Simulation summary

Calculations on Sn at the C position in 3C-SiC (#216) (electrically neutral, 1x10^20 defects/cc) with HSE06 (partly with r²SCAN force constants) + T-matrix and Boltzmann transport (remark: the same calculation in r2SCAN missed its lab check) yield a mode-averaged phonon scattering rate at 2 THz due solely to defect-induced mass disorder of 1.3 ns⁻¹, a mode-averaged phonon scattering rate at 3 THz due solely to defect-induced mass disorder of 10 ns⁻¹, a mode-averaged phonon scattering rate at 4 THz due solely to defect-induced mass disorder of 79 ns⁻¹, a mode-averaged phonon scattering rate at 6 THz due solely to defect-induced mass disorder of 300 ns⁻¹, a mode-averaged phonon scattering rate at 8 THz due solely to defect-induced mass disorder of 83 ns⁻¹ and a mode-averaged phonon scattering rate at 12 THz due solely to defect-induced mass disorder of 72 ns⁻¹.
With r²SCAN-D4/SMD//B3LYP-D4, we obtain for Si–Si bond breaking by HF attack on SiH(SiH₃)(OH)-SiH₃ in water (cluster model for Si) (associative pathway, 3 additional explicit waters, etchant concentration 1 mol/L) (remark: this method missed its lab check; in ωB97M-V/SMD it lies below a neighboring minimum, so is no barrier from that side) a Gibbs free energy of the first transition state (Si-F bond formation and 2 H transfers) relative to the separated reactants at 25 °C of 52.0 kJ mol⁻¹.
With ωB97X-D3(BJ), we obtain for gaseous MnCl2⁻ (quintet, anion of: manganese dichloride) a harmonic frequency 1 of 4 (lowest to highest) of 90 1/cm, a harmonic frequency 2 of 4 (lowest to highest) of 90 1/cm, a harmonic frequency 3 of 4 (lowest to highest) of 280 1/cm and a harmonic frequency 4 of 4 (lowest to highest) of 399 1/cm.
With RPBE//r²SCAN+rVV10, we obtain for the reaction N-MoF5* + N2H4 → N-MoF4(NHNH2)* + HF (co-reactant's ligand exchange; following N-H* + MoF6 → N-MoF5* + HF; the grafted Mo is bonded to one N of the surface; one surface proton has also moved) on beta-Si₃N₄ (0001) surface, 6.0 NH₂/nm² + 6.0 NH/nm² (1.50 nm² surface cell) (remark: r2SCAN+rVV10 missed its lab check on barriers; a higher saddle may lie on the way; the saddle covers only a later part of the step) an activation energy with respect to the adsorbed reactant of 0.34 eV, a ΔE_TS with reactants at infinite separation as reference of 0.67 eV, a reverse barrier from the adsorbed products of 0.52 eV and a max(E_j − E_i) over all states i and later states j of the reaction path, including the desorbed state of 0.67 eV.
Calculations on an isolated pair of neutral C and Cd atoms (lowest electronic state found, classical scattering by the repulsive part of the potential, by centre-of-mass energy) with scalar-relativistic MP2 (remark: not checked against measurements) yield a MTCS at 100 eV of 2.59 Å², a MTCS at 300 eV of 1.50 Å², a MTCS at 1000 eV of 0.735 Å² and a MTCS at 3000 eV of 0.320 Å².
Calculations on borazine adsorbed on hydroxylated α-Al2O3(0001), with 15.3 bridging OH per nm² (coverage 0.73 per nm², intact) with r²SCAN+rVV10 yield a minimum H-bond length, adsorbate N-H···O (H···acceptor distance) of 1.90 Å and a maximum adsorption-induced N–H bond length change of 0.017 Å.
Calculations on aqueous-phase Si–C scission by F⁻ in the Si(OH)₃-CH₂SiH₃ cluster model of SiC or SiCO (no further explicit waters, etchant at 1 mol/L, associative path) with DLPNO-CCSD(T)/CBS//B3LYP-D4 plus ωB97M-V/SMD solvation (remark: this method missed its lab check; with so few waters the separated reactants lie too high, so the etchant seems too reactive) yield a Gibbs free energy of the reactant complex relative to the separated reactants at 25 °C of -35.3 kJ mol⁻¹, a relative Gibbs energy of TS1 (Si-F formation, 25 °C, separated reactants taken as zero) of -10.9 kJ mol⁻¹, a ΔG_IM relative to the sum of the isolated reactants (adduct intermediate, T = 25 °C) of -35.8 kJ mol⁻¹, a Gibbs free energy of TS2 (Si–C bond cleavage with H transfer) relative to the separated reactants at 25 °C of 45.8 kJ mol⁻¹ and a ΔG of the product complex vs. separated reactants (25 °C) of -115.6 kJ mol⁻¹.
With LDA on r²SCAN+rVV10 geometries, we obtain for a wurtzite-phase Al₀.₆₇Sc₀.₃₃N(0001) layer between two aluminum (111) contacts held at the same potential (8 cation planes thick, ordered alloy with zigzag chains of the rarer cation, fcc Al strained to fit the film, abrupt single-domain model, with 1 N removed and 1 O added for each outermost cation at its top interface, polarized away from the top interface) (remark: not checked against measurements) a normal component of the electric field within the film (negative if directed against the polarisation) of 2.6 MV/cm.
Calculations on gaseous Si6Cl12 (SMILES Cl[Si]1(Cl)[Si](Cl)(Cl)[Si](Cl)(Cl)[Si](Cl)(Cl)[Si](Cl)(Cl)[Si]1(Cl)Cl) (from the crystal with space group C2/c, 2 formula units per primitive cell) with rev-vdW-DF2 yield a molecular dipole moment of 0.00 D, a lowest normal-mode frequency (harmonic) of 23 1/cm, an average Si–Cl bond length of 2.059 Å and a mean Si-Si bond length of 2.363 Å.
Calculations on a neutral Mg atom interacting with a neutral La atom in vacuum (head-on impact, CM-frame energies, lowest electronic state obtained) with scalar-relativistic ωB97M-V (remark: not checked against measurements) yield a minimum approach distance at an energy of 1 eV of 2.444 Å, a minimum approach distance at an energy of 3 eV of 2.144 Å, a minimum approach distance at an energy of 10 eV of 1.756 Å, a minimum approach distance at an energy of 30 eV of 1.431 Å, a minimum approach distance at an energy of 100 eV of 1.057 Å and a minimum approach distance at an energy of 300 eV of 0.780 Å.
With PBEsol ΔSCF on r²SCAN+rVV10 geometries, we obtain for a surface Ni atom (bonded to 4 Si, and to Cl of the adsorbate; 0.2 Å above the adsorbate-free surface's top heavy atom) beside reacted SiMe2Cl2 (split into C2H6ClSi (on Ni and Si) and Cl (on Si)) on pristine NiSi(010) in the Pnma setting with b as the smallest lattice parameter (θ = 0.89 nm⁻²) (remark: its lab check passed, but had no case like this; the thin slab distorts; the surface is metastable, as it has a lower form; other products may be lower) a Ni 2p3/2 chemical shift referenced to the substrate's own Ni 2p3/2 line of -0.88 eV.
Calculations on Mo in place of one N atom in the top plane of the TiN(100) surface (off-site relaxation of Mo) with rev-vdW-DF2 yield a Δz of Mo from the topmost clean-surface atoms (positive outward) of 1.10 Å, a deviation of the molybdenum atom from the regular lattice position of 1.10 Å, a Mo–Ti nearest-neighbour distance of 2.49 Å, a Mo Bader charge of -0.95 e and a maximum relaxation distance of any host atom of 0.08 Å.
Calculations on a Co-vacancy complex in fcc Rh (most stable configuration on the diffusion path) with RPBE yield a local moment of the impurity atom of 1.9 μ_B and a change in total magnetic moment due to the defect of 2.7 μ_B.
With HSE06 on r²SCAN geometries, we obtain for an In atom (neighbours O at 2.09, 2.10, 2.16, 2.16 and 2.19 Å; nearest metal Ga at 3.33 Å; 4.75 Å from the defect) at an O vacancy (charge +1; the missing O was bonded to 1 In and 2 Ga; nearest metals Ga at 1.8 Å, Ga at 1.9 Å, In at 2.0 Å, Ga at 3.0 Å and Ga at 3.3 Å) in amorphous In-Ga oxide (In:Ga = 1:2) (remark: not checked against measurements; a learned potential made the glass; this method's Ga and In couplings were 30 to 70% too small in two measured radicals; the isotropic part lacks core polarization; this form is never the stable one in HSE06) a ¹¹⁵In isotropic hyperfine coupling constant of 65.5 MHz, a principal value of A(¹¹⁵In) with the smallest magnitude of 64.1 MHz, an intermediate-magnitude principal value of the ¹¹⁵In hyperfine tensor of 64.4 MHz and a ¹¹⁵In A-tensor principal value (largest by absolute value) of 68.1 MHz.
With r²SCAN+rVV10, we obtain for ZrO₂ in the tetragonal P42/nmc structure with Ba replacing 3.12% of the cations, charge-balanced by vacancies on 1.56% of the O sites (Zr₃₁BaO₆₃ SQS supercell, one configuration, matched to the polar phase's (111) plane at 0% biaxial strain, own lowest-energy orientation) a mean Ba charge state from Bader partitioning, positive for electron loss of 1.53 e, a mean Zr charge state from Bader partitioning, positive for electron loss of 2.69 e and a mean O charge state from Bader partitioning, positive for electron loss of -1.35 e.
Calculations on N at the O position in ceria (CeO₂) with r²SCAN with HSE06 band edges (remark: r2SCAN misplaces the host's 4f levels; the host's gap may be too narrow; this method missed its lab check) yield a (+4/+2) level relative to the valence band maximum of 1.37 eV and a (+4/+2) level's depth below the conduction band minimum of 2.26 eV.
With LC-ωPBE-D3(BJ)/SMD//B3LYP-D4 with no outer waters, we obtain for the aqueous conversion of [YCl2(OH)(H2O)4] (pentagonal bipyramidal, singlet) to [YCl2(OH)(H2O)3] (octahedral, singlet) (balanced by liquid water) (remark: not checked against measurements) a standard free energy change ΔG° at 25 °C of -7.3 kJ mol⁻¹.
With RPBE on r²SCAN geometries, we obtain for Ru diffusion via vacancies in Mo₂C (#60) (replacing molybdenum, paired with a molybdenum vacancy, with a < c < b) (remark: not checked against measurements; a lower path may be missing; activation energies built on it missed their lab check) a migration barrier E_m (∥ [001]) of 2.64 eV, an upper-bound migration barrier for diffusion in the (010) plane of 2.81 eV, an E_m (3D), upper bound of 2.86 eV and an E_saddle,max (solute hops) − E_min (solute–vacancy pair) of 2.64 eV.
Calculations on a surface Ir atom (bonded to 9 Ir, and to C of the adsorbate; 1.2 Å below the adsorbate-free surface's top heavy atom) beside the adsorbed product of the step Pt(MeCp)Me3 → C9H15Pt* + H* (Pt(MeCp)Me3 dissociates at a C-H bond of the ring's methyl) on O-covered Ir(111) (0.25 ML, fcc sites, 2×2) (θ = 0.98 nm⁻²) with r²SCAN ΔSCF on r²SCAN+rVV10 geometries (remark: its lab check passed, but had no case like this; the product may have lower forms) yield an E_B(Ir 4f7/2) (E_F = 0, calibrated to one experimental line) of 60.35 eV, an Ir 4f7/2 chemical shift referenced to the substrate's own Ir 4f7/2 line of -0.46 eV, an initial-state contribution to the substrate-referenced iridium 4f7/2 binding-energy shift of -0.55 eV and a core-hole screening contribution to the Ir 4f7/2 BE shift relative to the substrate signal of 0.09 eV.
Calculations on the band of the bend of SiH bonded to three Si (2 modes per cell) at the reacting site after the step N-H* + SiMe3(NMe2) → N-SiMe3* + HNMe2 on Si(100)-(2×1), with one NH2 and one H on each dimer, and every NH2 on the same side of the row (1.2 nm² cell) with rev-vdW-DF2 (remark: the product may have lower forms) yield a mean harmonic wavenumber weighted by IR intensity of 590 1/cm.
With DD-r²SCAN, we obtain for interstitial Mo in wurtzite GaN (P63mc) (net spin 3 μB at charge +3 and 2 μB at charge +2) (remark: such barriers missed their lab check, and real ones can be far lower) a nonradiative electron capture barrier in the Marcus approximation, charge state +3 before capture of 0.42 eV, a classical hole capture barrier at charge +2 from the configuration coordinate diagram of 0.45 eV and a ΔE_b for h⁺ capture (Marcus), initial charge state +2 of 0.39 eV.
Calculations on the gas-phase ion-pair formation e⁻ + SiF2(SH) → SiF(SH)⁺ + F⁻ + e⁻ with ωB97M-V//ωB97X-D3(BJ) (remark: not checked against measurements) yield a 0 K thermochemical limit for the reaction of 10.54 eV.
Calculations on the TaSi₂ (10-11) surface (#181) (outer planes as cut: Si/TaSi/Ta/TaSi at depths of 0.0/0.5/1.1/1.7 Å) with rev-vdW-DF2 (remark: not checked against measurements) yield a specific surface energy (at mid-range chemical potentials) of 2.33 J/m^2, a specific surface energy (Si-poor limit) of 2.28 J/m^2 and a specific surface energy (Si-rich limit) of 2.39 J/m^2.
With ωB97M-V//ωB97X-D3(BJ), we obtain for the gas-phase dissociation SiF(NMe2)3 → SiF(NMe2)2 + NMe2 (remark: not checked against measurements) a D_0 of 4.43 eV.
With r²SCAN+rVV10, we obtain for pseudomorphic Al on Mo(100) (remark: this method missed its lab check on wetting; the slab's magnetism may be an artefact) an energy cost per film atom of growing monolayer 1 from strain-free bulk metal (negative when wetting is favoured) of -1.80 eV, an energy change per atom on transferring metal from its unstrained bulk to monolayer 2 of 0.15 eV, an energy change per atom on transferring metal from its unstrained bulk to monolayer 3 of -0.23 eV, a change in surface energy on adding the first monolayer, relative to the bulk metal of -2.92 J/m^2, a −E_ads per atom for the first monolayer, relative to free atoms (positive = bound) of 5.54 eV and an energy per film atom to move the first monolayer from on top of the substrate to just below its top layer of 1.88 eV.
Calculations on an ordered monolayer of the silanetriol C12H28O3Si (O-H* + R-Si(OH)3 → O-Si(OH)2R* + H2O, R = dodecyl) on (101) face of α-cristobalite (SiO₂) bearing 4.9 single silanol groups per square nanometre with BEEF-vdW on rev-vdW-DF2 geometries (remark: this kind of calculation missed its lab check; the silanes aren't cross-linked) yield a surface density that minimises the energy per molecule, of the two values 2.45 and 4.9 of 2.45 molecules/nm².
With transition-state theory on r²SCAN+rVV10, we obtain for a single Cu adatom on Ta(110) with Pd in a quarter of its top layer (remark: not checked against measurements; the added element's arrangement is assumed) a site-to-site jump frequency per path along the easiest direction at 25 °C of 150000 s⁻¹, a site-to-site jump frequency per path along the easiest direction at 100 °C of 4.1e+06 s⁻¹, a site-to-site jump frequency per path along the easiest direction at 250 °C of 1.8e+08 s⁻¹ and a site-to-site jump frequency per path along the easiest direction at 400 °C of 1.4e+09 s⁻¹.
Calculations on the Σ11 (113)[1-10] symmetric tilt grain boundary in fluorite CoSi2 with DFT-r2SCAN yield a min. Co-Co interatomic distance, d_min of 2.54 Å, a nearest-neighbor Co-Si distance (shortest) of 2.19 Å and a min. Si-Si interatomic distance, d_min of 2.24 Å.
With HSE06 (partly with r²SCAN force constants) + T-matrix and Boltzmann transport, we obtain for Sn on Hf's site in monoclinic HfO2 (P21/c) (neutral, 1e20 defects/cm³, 300 K, relaxation-time approximation) (remark: the same calculation in r2SCAN missed its lab check; the host's anharmonic force constants fit less well than usual) a frequency up to which the spectral thermal conductivity integrates to 50% of κ_lat of 2.3 THz and a phonon mean-free-path threshold below which 50% of heat conduction occurs of 39 nm.
Calculations on interstitial H at the coincidence interface of C54 TiSi2(001) with Ta-terminated WC-type TaN(0001) (one solute atom per 1.38 nm², matched at 7:19 surface cells, rotated by 4.2°, TaN strained by -1.2% and -1.8%, with a the shortest axis and c the longest) with RPBE (remark: the same calculation in r2SCAN missed its lab check; an idealized interface, with no sites tried inside the TaN; the conductor would break within itself first) yield a change in Griffith work of interfacial separation per solute atom (Rice-Wang, negative if embrittling), solute on the TaN fracture surface of -1.20 eV.
Calculations on AlHI₂(ads) → AlI₂(ads) + H(ads) on Al-terminated θ-phase CuAl₂(001) with optB88-vdW//rev-vdW-DF2 (remark: the same calculation in rev-vdW-DF2 missed its lab check) yield a reaction barrier measured from the adsorbed reactant of 0.48 eV and a transition-state energy referenced to the vapor-phase reactant of -1.58 eV.
With DFT-PBEsol, we obtain for In5 cluster on Mo(110) (best structure from the search, no reaction with the substrate) (remark: the same calculation in r2SCAN+rVV10 missed its lab check; a larger cell may hold a lower, longer shape) an E_b = [n E_adatom/slab − E_cluster/slab − (n − 1) E_slab]/n of 0.22 eV, a ΔE for detaching one adatom to infinite separation on the surface of 0.26 eV, a per-atom atomisation energy of the adsorbed cluster into gas-phase atoms, leaving the clean slab of 3.57 eV and a binding energy relative to separate adsorbed clusters of 3 and 2 atoms (positive if bound) of 0.37 eV.